| formula | space group | system | functional | remark | result |
|---|---|---|---|---|---|
| PdAgTl2Cl6 | I4/m | - | r²SCAN | - | a-axis length 7.055 Å; c-axis lattice parameter 10.05 Å |
| Ta3Nb4N7 | Amm2 | O substituting for N (site 1 of 7), dopant: O, 14.3% | r²SCAN | - | a-axis length 2.894 Å; b lattice parameter 2.943 Å; c-axis lattice parameter 35.77 Å; avg. dopant–NN distance (6 neighbors) 2.265 Å; relative change in mean atomic volume 0.491 % |
| Pt4AuSn | P2_1/m | Al substituting for Pt (next to 1 Au, 10 Pt and 1 Sn), 1 of 16 replaced | r²SCAN | - | a-axis length 4.827 Å; b lattice parameter 5.831 Å; c-axis lattice parameter 6.973 Å; avg. dopant–NN distance (12 neighbors) 2.803 Å; relative change in mean atomic volume -0.158 % |
| ordered Mg0.75Zn0.25O | R3m | Ag substituting for Mg (site 2 of 6), dopant: Ag, 5.56% | r²SCAN | - | a-axis length 2.986 Å; c-axis lattice parameter 59.67 Å; avg. dopant–NN distance (6 neighbors) 2.277 Å; relative change in mean atomic volume 1.450 % |
| ordered Ta0.8Nb0.2Ir | P4/mmm | Ti substituting for Ta (site 2 of 2), 1 of 16 replaced | r²SCAN | - | a-axis length 2.871 Å; c-axis lattice parameter 19.17 Å; avg. dopant–NN distance (12 neighbors) 2.796 Å; relative change in mean atomic volume -0.262 % |
| SrO6Br2 | Cc | - | r²SCAN | - | a-axis length 7.600 Å; b lattice parameter 11.74 Å; c-axis lattice parameter 7.436 Å |
| Sn3Si3CGe5 | Cm | Bi substituting for Ge (site 1 of 5), 1 of 15 replaced | r²SCAN | - | a-axis length 13.26 Å; b lattice parameter 4.041 Å; c-axis lattice parameter 11.37 Å; avg. dopant–NN distance (4 neighbors) 2.770 Å; relative change in mean atomic volume 2.064 % |
| MgNbOsGa | F-43m | Ca substituting for Mg, 1 of 8 replaced | r²SCAN | - | a-axis length 6.298 Å; avg. dopant–NN distance (8 neighbors) 2.772 Å; relative change in mean atomic volume 1.230 % |
| Pd3In7 | Im-3m | As substituting for Pd, 1 in 12 | r²SCAN | - | a-axis length 9.558 Å; avg. dopant–NN distance (9 neighbors) 3.017 Å; relative change in mean atomic volume 1.849 % |
| L12 Ni3Ge | Pm-3m | Li substituting for Ge, 1 in 8 | r²SCAN | - | a-axis length 3.528 Å; avg. dopant–NN distance (12 neighbors) 2.496 Å; relative change in mean atomic volume -0.416 % |
| TaTe4 | C2/c | Ir substituting for Ta, 1 in 6 | r²SCAN | - | a-axis length 9.480 Å; b lattice parameter 9.320 Å; c-axis lattice parameter 7.012 Å; avg. dopant–NN distance (8 neighbors) 2.818 Å; relative change in mean atomic volume 1.900 % |
| Pt2AgSe4 | P2/m | P substituting for Se (next to 1 Ag and 3 Pt), 1 of 16 replaced | r²SCAN | - | a-axis length 6.548 Å; b lattice parameter 7.489 Å; c-axis lattice parameter 7.167 Å; avg. dopant–NN distance (4 neighbors) 2.375 Å; relative change in mean atomic volume -0.843 % |
| NbMo2Pt2Si6 | Cm | - | r²SCAN | - | a-axis length 8.851 Å; b lattice parameter 3.322 Å; c-axis lattice parameter 11.14 Å; volumetric mass density 8.818 g/cm^3; nearest-neighbor distance averaged over all atoms 2.502 Å; conventional unit cell angle β 104.1 deg |
| HfZrCN | I-4m2 | - | r²SCAN | - | a-axis length 4.618 Å; c-axis lattice parameter 9.224 Å |
| BaCaCuAl | R3m | - | r²SCAN | - | a-axis length 4.330 Å; c-axis lattice parameter 24.79 Å |
| ordered Mg0.2Hg0.8Se | F222 | P substituting for Se (site 1 of 3), 1 of 15 replaced | r²SCAN | - | a-axis length 6.113 Å; b lattice parameter 6.142 Å; c-axis lattice parameter 30.47 Å; avg. dopant–NN distance (4 neighbors) 2.463 Å; relative change in mean atomic volume -1.218 % |
| KZrF5 | Immm | - | HSE | - | a-axis length 4.184 Å; b lattice parameter 7.550 Å; c-axis lattice parameter 9.149 Å; volumetric mass density 2.589 g/cm^3; nearest-neighbor distance averaged over all atoms 2.082 Å; shortest interatomic distance 1.966 Å |
| W3O8 | P2/c | Nb substituting for W (site 1 of 2), 1 in 12 | r²SCAN | - | a-axis length 5.009 Å; b lattice parameter 5.769 Å; c-axis lattice parameter 10.52 Å; avg. dopant–NN distance (6 neighbors) 2.016 Å; relative change in mean atomic volume 0.183 % |
| NbS2F2 | P-1 | - | HSE06+D3 | - | a-axis length 5.332 Å; b lattice parameter 5.827 Å; c-axis lattice parameter 6.808 Å; volumetric mass density 3.841 g/cm^3; nearest-neighbor distance averaged over all atoms 2.065 Å; average layer spacing d_avg 6.099 Å |
| YRhPt | C2/m | - | r²SCAN | - | a-axis length 9.273 Å; b lattice parameter 5.359 Å; c-axis lattice parameter 5.341 Å |
| MnCoSn4 | C2/m | - | r²SCAN | doubtful | a-axis length 9.160 Å; b lattice parameter 11.56 Å; c-axis lattice parameter 6.480 Å |
| BaPdP | P213 | B substituting for P, 1 in 16 | r²SCAN | - | a-axis length 6.581 Å; avg. dopant–NN distance (3 neighbors) 2.091 Å; relative change in mean atomic volume -0.877 % |
| Ti4InSnC2 | P-6m2 | Zn substituting for In, 1 of 4 replaced | r²SCAN | - | a-axis length 3.138 Å; c-axis lattice parameter 13.88 Å; avg. dopant–NN distance (12 neighbors) 3.055 Å; relative change in mean atomic volume -1.014 % |
| Ba2CuGa3Ge4 | P-4m2 | La substituting for Ba, dopant: La, 10% | GGA-PBEsol | - | a-axis length 4.602 Å; c-axis lattice parameter 10.01 Å; avg. dopant–NN distance (18 neighbors) 3.447 Å; relative change in mean atomic volume -0.671 % |